Compound; Space group; System; Functional; Result
Mg₂Ni₃O₈; R3̄m, No. 166; NSP calculation; r2SCAN+U; enthalpy of formation -1.49 eV per atom
BCoFe; Fmmm, No. 69; -; r2SCAN; "crystallographic density D_x 7.87 g cm⁻³; energy relative to competing phases 45 meV per atom; atomization energy per atom 5.41 eV per atom; DOS at the Fermi level 0.51 per eV per atom"